1. gas-phase ligand exchange Ir(MeCp)(chd) + AlH3 → IrH(chd) + AlH2(MeCp), chd: 1,3-cyclohexadiene: transition-state theory with Eckart tunneling on PBE0-D3(BJ)//ωB97X-D3(BJ) (remark: not checked against measurements; in ωB97M-V at 300 °C it's limited by the products' separation, so only an upper bound) log10 of the rate constant in cm³ molecule⁻¹ s⁻¹ (100 °C, high-pressure limit) -28.1, log10 of the rate constant in cm³ molecule⁻¹ s⁻¹ (200 °C, high-pressure limit) -23.5, log10 of the rate constant in cm³ molecule⁻¹ s⁻¹ (300 °C, high-pressure limit) -20.5, log10 of the rate constant in cm³ molecule⁻¹ s⁻¹ (400 °C, high-pressure limit) -18.4
2. the gas-phase abstraction Si2H6 + H → SiH3SiH2 + H2: transition-state theory with Eckart tunneling on PBE0-D3(BJ)//ωB97X-D3(BJ) log10 of the rate constant in cm³ molecule⁻¹ s⁻¹ (100 °C, high-pressure limit) -10.0, log10 of the rate constant in cm³ molecule⁻¹ s⁻¹ (200 °C, high-pressure limit) -9.9, log10 of the rate constant in cm³ molecule⁻¹ s⁻¹ (300 °C, high-pressure limit) -9.8, log10 of the rate constant in cm³ molecule⁻¹ s⁻¹ (400 °C, high-pressure limit) -9.7
3. gas-phase abstraction reaction of H atoms with Si(OCH3)4 to give Si(OCH2)(OCH3)3 and H2: transition-state theory with Eckart tunneling on ωB97M-V//ωB97X-D3(BJ) log10 of the rate constant in cm³ molecule⁻¹ s⁻¹ (100 °C, high-pressure limit) -14.3, log10 of the rate constant in cm³ molecule⁻¹ s⁻¹ (200 °C, high-pressure limit) -13.5, log10 of the rate constant in cm³ molecule⁻¹ s⁻¹ (300 °C, high-pressure limit) -13.0, log10 of the rate constant in cm³ molecule⁻¹ s⁻¹ (400 °C, high-pressure limit) -12.5
4. gas-phase reaction MoOF4 + Si(NH2)4 → Mo(OSi(NH2)3)(NH2)F4, second reactant: a molecular model of an amino group; surface modeled: silicon nitride: transition-state theory with Eckart tunneling on r2SCAN-D4//ωB97X-D3(BJ) (ωB97X-V for some structures) (remark: not checked against measurements; part of the path wasn't followed, so the barrier may be higher) log10 of the rate constant in cm³ molecule⁻¹ s⁻¹ (100 °C, high-pressure limit) -22.2, log10 of the rate constant in cm³ molecule⁻¹ s⁻¹ (200 °C, high-pressure limit) -20.7, log10 of the rate constant in cm³ molecule⁻¹ s⁻¹ (300 °C, high-pressure limit) -19.7, log10 of the rate constant in cm³ molecule⁻¹ s⁻¹ (400 °C, high-pressure limit) -19.0
5. gas-phase protolysis RhCp(CO)2 + HCOOH → Rh(HCOO)(CO)2 + CpH: transition-state theory with Eckart tunneling on PBE0-D3(BJ)//ωB97X-D3(BJ) (remark: the same calculation in ωB97M-V missed its lab check on rates; part of the path wasn't followed, so the barrier may be higher) log10 of the rate constant in cm³ molecule⁻¹ s⁻¹ (100 °C, high-pressure limit) -26.8, log10 of the rate constant in cm³ molecule⁻¹ s⁻¹ (200 °C, high-pressure limit) -24.4, log10 of the rate constant in cm³ molecule⁻¹ s⁻¹ (300 °C, high-pressure limit) -22.7, log10 of the rate constant in cm³ molecule⁻¹ s⁻¹ (400 °C, high-pressure limit) -21.6
6. gas-phase silylation Ru(Me-amd)2(CO)2 + Si2H6 → Ru(Me-amd)(SiH3)(CO)2 + SiH3N(C(CH3)(NCH3))(CH3), Me-amd: N,N'-dimethylacetamidinate: transition-state theory with Eckart tunneling on PW6B95-D3(BJ)//ωB97X-D3(BJ) (remark: not checked against measurements) log10 of the rate constant in cm³ molecule⁻¹ s⁻¹ (100 °C, high-pressure limit) -30.2, log10 of the rate constant in cm³ molecule⁻¹ s⁻¹ (200 °C, high-pressure limit) -27.2, log10 of the rate constant in cm³ molecule⁻¹ s⁻¹ (300 °C, high-pressure limit) -25.2, log10 of the rate constant in cm³ molecule⁻¹ s⁻¹ (400 °C, high-pressure limit) -23.8
7. the gas-phase oxidative addition W(CO)5 + Si2H6 → W(SiH3)2(CO)5: transition-state theory with Eckart tunneling on PBE0-D3(BJ)//ωB97X-D3(BJ) (ωB97X-V for some structures) (remark: the same calculation in ωB97M-V missed its lab check on rates; overstated, as the saddle lies below the reactants; may be far slower at low pressure) log10 of the rate constant in cm³ molecule⁻¹ s⁻¹ (100 °C, high-pressure limit) -11.0, log10 of the rate constant in cm³ molecule⁻¹ s⁻¹ (200 °C, high-pressure limit) -11.7, log10 of the rate constant in cm³ molecule⁻¹ s⁻¹ (300 °C, high-pressure limit) -12.1, log10 of the rate constant in cm³ molecule⁻¹ s⁻¹ (400 °C, high-pressure limit) -12.3
8. gas-phase protolysis SiH3N(CH3)2 + N2H4 → SiH2(N(CH3)2)(NHNH2) + H2: transition-state theory with Eckart tunneling on PBE0-D3(BJ)//ωB97X-D3(BJ) (remark: the same calculation in ωB97M-V missed its lab check on rates) log10 of the rate constant in cm³ molecule⁻¹ s⁻¹ (100 °C, high-pressure limit) -31.0, log10 of the rate constant in cm³ molecule⁻¹ s⁻¹ (200 °C, high-pressure limit) -27.7, log10 of the rate constant in cm³ molecule⁻¹ s⁻¹ (300 °C, high-pressure limit) -25.5, log10 of the rate constant in cm³ molecule⁻¹ s⁻¹ (400 °C, high-pressure limit) -23.8
9. gas-phase silylation Mo((CH3)3CN)2(N(CH3)2)2 + Si2H6 → Mo((CH3)3CN)2(N(CH3)2)(SiH3) + SiH3N(CH3)2: transition-state theory with Eckart tunneling on PW6B95-D3(BJ)//ωB97X-D3(BJ) (remark: not checked against measurements) log10 of the rate constant in cm³ molecule⁻¹ s⁻¹ (100 °C, high-pressure limit) -25.7, log10 of the rate constant in cm³ molecule⁻¹ s⁻¹ (200 °C, high-pressure limit) -23.9, log10 of the rate constant in cm³ molecule⁻¹ s⁻¹ (300 °C, high-pressure limit) -22.7, log10 of the rate constant in cm³ molecule⁻¹ s⁻¹ (400 °C, high-pressure limit) -21.8
10. protolysis reaction MoCl4(g) + (CH3)3CNH2(g) → Mo((CH3)3CNH)Cl3(g) + HCl(g): transition-state theory with Eckart tunneling on PW6B95-D3(BJ)//ωB97X-D3(BJ) (remark: the same calculation in ωB97M-V missed its lab check on rates) log10 of the rate constant in cm³ molecule⁻¹ s⁻¹ (100 °C, high-pressure limit) -19.7, log10 of the rate constant in cm³ molecule⁻¹ s⁻¹ (200 °C, high-pressure limit) -18.7, log10 of the rate constant in cm³ molecule⁻¹ s⁻¹ (300 °C, high-pressure limit) -17.9, log10 of the rate constant in cm³ molecule⁻¹ s⁻¹ (400 °C, high-pressure limit) -17.4
11. the gas-phase reaction Si(CH3)3(N(CH3)2) + Si(O)(OSiH3)3 → Si(CH2)(CH3)2(N(CH3)2) + Si(OH)(OSiH3)3, second reactant: a molecular model of a non-bridging oxygen, which is an Si-O radical; surface modeled: silica: transition-state theory with Eckart tunneling on r2SCAN-D4//ωB97X-D3(BJ) (remark: not checked against measurements; overstated, as the saddle lies below the reactants) log10 of the rate constant in cm³ molecule⁻¹ s⁻¹ (100 °C, high-pressure limit) -12.1, log10 of the rate constant in cm³ molecule⁻¹ s⁻¹ (200 °C, high-pressure limit) -13.3, log10 of the rate constant in cm³ molecule⁻¹ s⁻¹ (300 °C, high-pressure limit) -14.1, log10 of the rate constant in cm³ molecule⁻¹ s⁻¹ (400 °C, high-pressure limit) -14.6
12. the gas-phase addition CrO2Cl2 + CH3OH → CrO(CH3O)(OH)Cl2: transition-state theory with Eckart tunneling on PBE0-D3(BJ)//ωB97X-D3(BJ) (remark: not checked against measurements; may be far slower at low pressure) log10 of the rate constant in cm³ molecule⁻¹ s⁻¹ (100 °C, high-pressure limit) -31.3, log10 of the rate constant in cm³ molecule⁻¹ s⁻¹ (200 °C, high-pressure limit) -27.8, log10 of the rate constant in cm³ molecule⁻¹ s⁻¹ (300 °C, high-pressure limit) -25.5, log10 of the rate constant in cm³ molecule⁻¹ s⁻¹ (400 °C, high-pressure limit) -23.8
13. gas-phase reaction Hf(CH3O)(MeCp)2(CH3) + cyclo[OSiH2OSiH2] → Hf(OSiH2OSiH2OCH3)(MeCp)2(CH3), second reactant: a molecular model of a siloxane ring of two Si; surface modeled: silica: transition-state theory with Eckart tunneling on PW6B95-D3(BJ)//ωB97X-D3(BJ) (remark: not checked against measurements; in ωB97M-V at 300 °C it's limited by collisions, so only an upper bound; overstated, as the saddle lies below the reactants) log10 of the rate constant in cm³ molecule⁻¹ s⁻¹ (100 °C, high-pressure limit) -9.6, log10 of the rate constant in cm³ molecule⁻¹ s⁻¹ (200 °C, high-pressure limit) -9.5, log10 of the rate constant in cm³ molecule⁻¹ s⁻¹ (300 °C, high-pressure limit) -9.5, log10 of the rate constant in cm³ molecule⁻¹ s⁻¹ (400 °C, high-pressure limit) -9.6
14. silylation channel of the gas-phase PtCl2(CO)2 + SiH2Cl2 reaction leading to Pt(SiHCl2)Cl(CO)2 + HCl: transition-state theory with Eckart tunneling on CCSD(T)//ωB97X-D3(BJ) (remark: not checked against measurements; a lower saddle may exist; its basis overbinds saddles with such heavy atoms, so the barrier is probably too low) log10 of the rate constant in cm³ molecule⁻¹ s⁻¹ (100 °C, high-pressure limit) -31.6, log10 of the rate constant in cm³ molecule⁻¹ s⁻¹ (200 °C, high-pressure limit) -28.1, log10 of the rate constant in cm³ molecule⁻¹ s⁻¹ (300 °C, high-pressure limit) -25.8, log10 of the rate constant in cm³ molecule⁻¹ s⁻¹ (400 °C, high-pressure limit) -24.2
15. gas-phase abstraction Ru(dmbd)(CO)3 + CH3 → Ru(CH3C(CH2)C(CH2)CH2)(CO)3 + CH4, dmbd: 2,3-dimethylbutadiene: transition-state theory with Eckart tunneling on r2SCAN-D4//ωB97X-D3(BJ) (remark: not checked against measurements) log10 of the rate constant in cm³ molecule⁻¹ s⁻¹ (100 °C, high-pressure limit) -16.6, log10 of the rate constant in cm³ molecule⁻¹ s⁻¹ (200 °C, high-pressure limit) -16.0, log10 of the rate constant in cm³ molecule⁻¹ s⁻¹ (300 °C, high-pressure limit) -15.6, log10 of the rate constant in cm³ molecule⁻¹ s⁻¹ (400 °C, high-pressure limit) -15.2
16. gas-phase reaction of RhH(CO)3 with HI giving the oxidative-addition product RhH2I(CO)3: transition-state theory with Eckart tunneling on PW6B95-D3(BJ)//ωB97X-D3(BJ) (remark: the same calculation in ωB97M-V missed its lab check on rates; part of the path wasn't followed, so the barrier may be higher; overstated, as the saddle lies below the reactants; may be far slower at low pressure) log10 of the rate constant in cm³ molecule⁻¹ s⁻¹ (100 °C, high-pressure limit) -11.9, log10 of the rate constant in cm³ molecule⁻¹ s⁻¹ (200 °C, high-pressure limit) -12.2, log10 of the rate constant in cm³ molecule⁻¹ s⁻¹ (300 °C, high-pressure limit) -12.3, log10 of the rate constant in cm³ molecule⁻¹ s⁻¹ (400 °C, high-pressure limit) -12.4
17. gas-phase ligand exchange Ir(MeCp)(cod) + AlH3 → IrH(cod) + AlH2(MeCp), cod: 1,5-cyclooctadiene: transition-state theory with Eckart tunneling on PBE0-D3(BJ)//ωB97X-D3(BJ) (remark: not checked against measurements; in ωB97M-V at 300 °C it's limited by the products' separation, so only an upper bound; one step's saddle wasn't found in DFT) log10 of the rate constant in cm³ molecule⁻¹ s⁻¹ (100 °C, high-pressure limit) -26.0, log10 of the rate constant in cm³ molecule⁻¹ s⁻¹ (200 °C, high-pressure limit) -21.8, log10 of the rate constant in cm³ molecule⁻¹ s⁻¹ (300 °C, high-pressure limit) -19.1, log10 of the rate constant in cm³ molecule⁻¹ s⁻¹ (400 °C, high-pressure limit) -17.2
18. gas-phase reaction Zr(N(CH3)2)4 + cyclo[NHSiH2NHSiH2] → Zr(cyclo[NSiH2NHSiH2])(N(CH3)2)3 + HN(CH3)2, second reactant: a molecular model of a silazane ring of two Si; surface modeled: silicon nitride: transition-state theory with Eckart tunneling on PBE0-D3(BJ)//ωB97X-D3(BJ) (remark: not checked against measurements; a structure keeps a stray imaginary mode; overstated, as the saddle lies below the reactants) log10 of the rate constant in cm³ molecule⁻¹ s⁻¹ (100 °C, high-pressure limit) -14.5, log10 of the rate constant in cm³ molecule⁻¹ s⁻¹ (200 °C, high-pressure limit) -14.7, log10 of the rate constant in cm³ molecule⁻¹ s⁻¹ (300 °C, high-pressure limit) -14.9, log10 of the rate constant in cm³ molecule⁻¹ s⁻¹ (400 °C, high-pressure limit) -14.9
19. gas-phase abstraction Ir(EtCp)(chd) + OH → Ir(cyclo[C(CHCH3)CHCHCHCH])(chd) + H2O, chd: 1,3-cyclohexadiene: transition-state theory with Eckart tunneling on PBE0-D3(BJ)//ωB97X-D3(BJ) (remark: not checked against measurements; overstated, as the saddle lies below the reactants) log10 of the rate constant in cm³ molecule⁻¹ s⁻¹ (100 °C, high-pressure limit) -9.9, log10 of the rate constant in cm³ molecule⁻¹ s⁻¹ (200 °C, high-pressure limit) -10.5, log10 of the rate constant in cm³ molecule⁻¹ s⁻¹ (300 °C, high-pressure limit) -10.9, log10 of the rate constant in cm³ molecule⁻¹ s⁻¹ (400 °C, high-pressure limit) -11.2
20. gas-phase oxidative addition RhCp + CH3OH → RhH(CH3O)Cp: transition-state theory with Eckart tunneling on PW6B95-D3(BJ)//ωB97X-D3(BJ) (remark: the same calculation in ωB97M-V missed its lab check on rates; needs a change of spin, so may be far slower; may be far slower at low pressure) log10 of the rate constant in cm³ molecule⁻¹ s⁻¹ (100 °C, singlet path, high-pressure limit) -16.3, log10 of the rate constant in cm³ molecule⁻¹ s⁻¹ (200 °C, singlet path, high-pressure limit) -16.0, log10 of the rate constant in cm³ molecule⁻¹ s⁻¹ (300 °C, singlet path, high-pressure limit) -15.8, log10 of the rate constant in cm³ molecule⁻¹ s⁻¹ (400 °C, singlet path, high-pressure limit) -15.6
21. gas-phase protolysis MoO2Cl2 + (CH3)3CNH2 → MoO2((CH3)3CNH)Cl + HCl: transition-state theory with Eckart tunneling on PBE0-D3(BJ)//ωB97X-D3(BJ) (remark: the same calculation in ωB97M-V missed its lab check on rates) log10 of the rate constant in cm³ molecule⁻¹ s⁻¹ (100 °C, high-pressure limit) -19.4, log10 of the rate constant in cm³ molecule⁻¹ s⁻¹ (200 °C, high-pressure limit) -18.6, log10 of the rate constant in cm³ molecule⁻¹ s⁻¹ (300 °C, high-pressure limit) -18.0, log10 of the rate constant in cm³ molecule⁻¹ s⁻¹ (400 °C, high-pressure limit) -17.6
22. gas-phase abstraction Pt(MeCp)(CH3)3 + CH3 → Pt(cyclo[C(CH2)CHCHCHCH])(CH3)3 + CH4: transition-state theory with Eckart tunneling on PBE0-D3(BJ)//ωB97X-D3(BJ) (remark: not checked against measurements) log10 of the rate constant in cm³ molecule⁻¹ s⁻¹ (100 °C, high-pressure limit) -16.2, log10 of the rate constant in cm³ molecule⁻¹ s⁻¹ (200 °C, high-pressure limit) -15.7, log10 of the rate constant in cm³ molecule⁻¹ s⁻¹ (300 °C, high-pressure limit) -15.3, log10 of the rate constant in cm³ molecule⁻¹ s⁻¹ (400 °C, high-pressure limit) -15.0
23. gas-phase abstraction Ru(CH2CHCHCH2)(PhEt) + OH → Ru(cyclo[C(CH2CH2)CHCHCHCHCH])(CH2CHCHCH2) + H2O, PhEt: ethylbenzene: transition-state theory with Eckart tunneling on PW6B95-D3(BJ)//ωB97X-D3(BJ) (remark: not checked against measurements; overstated, as the saddle lies below the reactants) log10 of the rate constant in cm³ molecule⁻¹ s⁻¹ (100 °C, high-pressure limit) -11.0, log10 of the rate constant in cm³ molecule⁻¹ s⁻¹ (200 °C, high-pressure limit) -11.5, log10 of the rate constant in cm³ molecule⁻¹ s⁻¹ (300 °C, high-pressure limit) -11.8, log10 of the rate constant in cm³ molecule⁻¹ s⁻¹ (400 °C, high-pressure limit) -12.0
24. gas-phase reaction WCl5 + Si(OH)(OSiH3)3 → W(OSi(OSiH3)3)Cl4 + HCl, second reactant: a molecular model of a lone silanol; surface modeled: silica: transition-state theory with Eckart tunneling on r2SCAN-D4//ωB97X-D3(BJ) (remark: not checked against measurements; overstated, as the saddle lies below the reactants; strong spin-orbit coupling is left out) log10 of the rate constant in cm³ molecule⁻¹ s⁻¹ (100 °C, high-pressure limit) -14.8, log10 of the rate constant in cm³ molecule⁻¹ s⁻¹ (200 °C, high-pressure limit) -15.2, log10 of the rate constant in cm³ molecule⁻¹ s⁻¹ (300 °C, high-pressure limit) -15.5, log10 of the rate constant in cm³ molecule⁻¹ s⁻¹ (400 °C, high-pressure limit) -15.6
25. NbI5 + Si2H6 → NbHI4 + SiH3SiH2I (gas-phase ligand exchange): transition-state theory with Eckart tunneling on PBE0-D3(BJ)//ωB97X-D3(BJ) (remark: not checked against measurements) log10 of the rate constant in cm³ molecule⁻¹ s⁻¹ (100 °C, high-pressure limit) -21.0, log10 of the rate constant in cm³ molecule⁻¹ s⁻¹ (200 °C, high-pressure limit) -19.7, log10 of the rate constant in cm³ molecule⁻¹ s⁻¹ (300 °C, high-pressure limit) -18.9, log10 of the rate constant in cm³ molecule⁻¹ s⁻¹ (400 °C, high-pressure limit) -18.3
26. gas-phase ligand exchange Cu(iPr-amd) + Al(CH3)3 → Cu(CH3) + Al(iPr-amd)(CH3)2, iPr-amd: N,N'-diisopropylacetamidinate: transition-state theory with Eckart tunneling on r2SCAN-D4//ωB97X-D3(BJ) (remark: not checked against measurements; in ωB97M-V at 300 °C it's limited by collisions, so only an upper bound; overstated, as the saddle lies below the reactants) log10 of the rate constant in cm³ molecule⁻¹ s⁻¹ (100 °C, high-pressure limit) -9.5, log10 of the rate constant in cm³ molecule⁻¹ s⁻¹ (200 °C, high-pressure limit) -9.5, log10 of the rate constant in cm³ molecule⁻¹ s⁻¹ (300 °C, high-pressure limit) -9.4, log10 of the rate constant in cm³ molecule⁻¹ s⁻¹ (400 °C, high-pressure limit) -9.4
27. Rh(CH2CHCH2)(CO)2 + BH3 → RhH(CO)2 + BH2CH2CHCH2 (gas-phase ligand exchange): transition-state theory with Eckart tunneling on CCSD(T)//ωB97X-D3(BJ) (remark: not checked against measurements; in ωB97M-V at 300 °C it's limited by the products' separation, so only an upper bound; overstated, as the saddle lies below the reactants; its basis overbinds saddles with such heavy atoms, so the barrier is probably too low) log10 of the rate constant in cm³ molecule⁻¹ s⁻¹ (100 °C, high-pressure limit) -22.0, log10 of the rate constant in cm³ molecule⁻¹ s⁻¹ (200 °C, high-pressure limit) -18.7, log10 of the rate constant in cm³ molecule⁻¹ s⁻¹ (300 °C, high-pressure limit) -16.6, log10 of the rate constant in cm³ molecule⁻¹ s⁻¹ (400 °C, high-pressure limit) -15.0
28. gas-phase reaction WF6 + HCOOH → W(HCOO)F5 + HF: transition-state theory with Eckart tunneling on PW6B95-D3(BJ)//ωB97X-D3(BJ) (ωB97X-V for some structures) (remark: the same calculation in ωB97M-V missed its lab check on rates) log10 of the rate constant in cm³ molecule⁻¹ s⁻¹ (100 °C, high-pressure limit) -22.5, log10 of the rate constant in cm³ molecule⁻¹ s⁻¹ (200 °C, high-pressure limit) -20.7, log10 of the rate constant in cm³ molecule⁻¹ s⁻¹ (300 °C, high-pressure limit) -19.5, log10 of the rate constant in cm³ molecule⁻¹ s⁻¹ (400 °C, high-pressure limit) -18.6
29. gas-phase ligand exchange Pt(CH3)2(cod) + Si2H6 → PtH(CH3)(cod) + CH3SiH2SiH3, cod: 1,5-cyclooctadiene: transition-state theory with Eckart tunneling on r2SCAN-D4//ωB97X-D3(BJ) (remark: not checked against measurements; part of the path wasn't followed, so the barrier may be higher) log10 of the rate constant in cm³ molecule⁻¹ s⁻¹ (100 °C, high-pressure limit) -23.9, log10 of the rate constant in cm³ molecule⁻¹ s⁻¹ (200 °C, high-pressure limit) -22.2, log10 of the rate constant in cm³ molecule⁻¹ s⁻¹ (300 °C, high-pressure limit) -21.0, log10 of the rate constant in cm³ molecule⁻¹ s⁻¹ (400 °C, high-pressure limit) -20.2
30. gas-phase reaction of Co(CH2CHCH2)(CO)2 with SiH2Cl2 giving the oxidative-addition product Co(CH2CHCH2)(SiH2Cl)Cl(CO)2: transition-state theory with Eckart tunneling on PW6B95-D3(BJ)//ωB97X-D3(BJ) (remark: the same calculation in ωB97M-V missed its lab check on rates; may be far slower at low pressure) log10 of the rate constant in cm³ molecule⁻¹ s⁻¹ (100 °C, high-pressure limit) -23.7, log10 of the rate constant in cm³ molecule⁻¹ s⁻¹ (200 °C, high-pressure limit) -22.0, log10 of the rate constant in cm³ molecule⁻¹ s⁻¹ (300 °C, high-pressure limit) -20.9, log10 of the rate constant in cm³ molecule⁻¹ s⁻¹ (400 °C, high-pressure limit) -20.1
31. gas-phase reaction MoO2Br2 + SiH3OH → MoO(OSiH3)(OH)Br2, second reactant: a molecular model of a lone silanol, in its smallest model; surface modeled: silica: transition-state theory with Eckart tunneling on PBE0-D3(BJ)//ωB97X-D3(BJ) (remark: not checked against measurements) log10 of the rate constant in cm³ molecule⁻¹ s⁻¹ (100 °C, high-pressure limit) -22.6, log10 of the rate constant in cm³ molecule⁻¹ s⁻¹ (200 °C, high-pressure limit) -21.2, log10 of the rate constant in cm³ molecule⁻¹ s⁻¹ (300 °C, high-pressure limit) -20.1, log10 of the rate constant in cm³ molecule⁻¹ s⁻¹ (400 °C, high-pressure limit) -19.3
32. silylation channel of the gas-phase Al(CH3)2Cl + SiH2Cl2 reaction leading to Al(SiHCl2)(CH3)Cl + CH4: transition-state theory with Eckart tunneling on ωB97M-V//ωB97X-D3(BJ) (remark: not checked against measurements) log10 of the rate constant in cm³ molecule⁻¹ s⁻¹ (100 °C, high-pressure limit) -35.1, log10 of the rate constant in cm³ molecule⁻¹ s⁻¹ (200 °C, high-pressure limit) -30.9, log10 of the rate constant in cm³ molecule⁻¹ s⁻¹ (300 °C, high-pressure limit) -28.0, log10 of the rate constant in cm³ molecule⁻¹ s⁻¹ (400 °C, high-pressure limit) -26.0